{"formula": "ordered YGaAl₀.₅In₀.₅N₃", "sg": "No. 1", "case": "P1 ordered phase, 50% dissimilar pairs", "xc": "PET-MAD-S 1.6+D3(BJ) (machine-learned potential)", "energy relative to the P1 ordering with 71% unlike pairs [meV per atom]": -3.879}